First-principles data

| Formula | Space group | Case | Method | Result |
|---|---|---|---|---|
| HfTiN | Pmn21 | - | PBEsol | density of states N(E) averaged over approximately E_F ± 0.2 eV 0.455 states/eV per atom |
| MoGe | P213 | (001)-plane biaxial strain: -1% | PBEsol | density of states N(E) averaged over approximately E_F ± 0.2 eV 0.721 states/eV per atom; energy difference ΔE with respect to the unstrained lattice 4.141 meV/atom; avg. in-plane stress (+ = tension) -4.313 GPa |